First-principles data

Crystal; Symmetry; Case; Method; Result
Ru-Co-Al compound RuCoAl4; I4/mmm; -; PET-OMat-S (machine-learned potential); highest zone-centre vibration of the computed cell 443.5 cm⁻¹
Al5PAs3Sb; Cm; -; PBEsol; volume 23.5 Å³ per atom
Ti-Co-Ni-Al compound TiCoNiAl; P4mm; -; PBEsol; "lattice constant a 2.919 Å; lattice constant c 5.757 Å; density 6.516 g/cm³; mean distance to the nearest neighbour 2.488 Å; shortest distance between two atoms 2.471 Å"
MoMn2Si; Fm-3m; neutral Mn-on-Si antisite, 32-atom cell, from the pure elements; PET-OMat-S (machine-learned potential); formation energy 1.23 eV
(11-20)-oriented In2BPSb2 surface; P3m1; 8.4 Å film; PBE+D3(BJ); ionization potential 4.53 eV
yttrium scandium aluminum nitride YSc3AlN5; Cm; -; PET-OMat-S (machine-learned potential); volume 11.7 Å³ per atom
tungsten ditelluride; -; freestanding sheet; PBEsol+SOC; electron affinity 3.58 eV
zirconium titanium sulfide ZrTiS4; P2_1/m; (010) face, 3.7 Å film; PBE; electron affinity 4.92 eV
scandium hafnium zirconium oxide Sc4HfZrO10; Amm2; -; PBE; volume 13.7 Å³ per atom
GeSi2N4; Cc; -; GFN1-xTB (tight binding); volume 10.9 Å³ per atom
(001)-oriented rutile hafnium oxide surface; -; 4.8 Å film; PBE; ionization potential 4.74 eV
hafnium titanium silicide HfTiSi4; Amm2; Zr incorporated on the Hf sublattice, 1 in 9; PBE; density of states within about 0.4 eV of the Fermi level 0.280 states/eV per atom